Calculated properties

| crystal | space group | method | result | lab value |
|---|---|---|---|---|
| Ti3Sn | Pm-3n | r2SCAN meta-GGA | mass density 5.96 g/cm³; energy above the convex hull of competing phases -48 meV per atom; cohesive energy E_c 4.67 eV/atom; DOS at E_F 0.61 per eV per atom | Ti3Sn (P63/mmc): density 6 g/cm³ |
| Al4Ni3Sc4Si4 | I4/mmm, no. 139 | GGA-PBE | mass density 3.93 g/cm³; energy above the convex hull of competing phases 93 meV per atom; cohesive energy E_c 4.83 eV/atom; DOS at E_F 0.58 per eV per atom | - |
| AsO4Sb | P21/m, no. 11 | GGA-PBE | mass density 4.30 g/cm³; energy above the convex hull of competing phases -9 meV per atom; cohesive energy E_c 4.27 eV/atom | - |
| h-BN-type MgO | - | r2SCAN+rVV10 | mass density 3.07 g/cm³ | MgO (Fm-3m): density 3.58 g/cm³ (Irtran 5) |
| Ba4Co3O7 | I-43m, no. 217 | r2SCAN+U | mass density 5.86 g/cm³ | - |
| BO4P | P1, no. 1 | r2SCAN meta-GGA | mass density 2.81 g/cm³; energy above the convex hull of competing phases -180 meV per atom; cohesive energy E_c 5.97 eV/atom | BO4P (high-cristobalite type, I-4): density 2.76 g/cm³ (flotation) |
| Cu6Ge4Mn3 | P6/mmm, no. 191 | r2SCAN meta-GGA | mass density 7.45 g/cm³; cohesive energy E_c 3.60 eV/atom; DOS at E_F 0.31 per eV per atom | - |
| Cd3Cl3P | Pm-3m, no. 221 | r2SCAN+rVV10 | mass density 4.95 g/cm³; energy above the convex hull of competing phases 58 meV per atom; cohesive energy E_c 2.56 eV/atom | Cd3Cl3P (trigonal, P-3): density 4.4 g/cm³ (powder, measured density) |